Calculated properties

## Co2Fe3Mn2 in #107
MEAM (force field) results
elastic constant C44: 76.84 GPa
Poisson's ratio (Hill average): 0.355
longitudinal speed of sound in a polycrystal: 5.530 km/s
transverse speed of sound in a polycrystal: 2.618 km/s
elastic Debye temperature: 386.3 K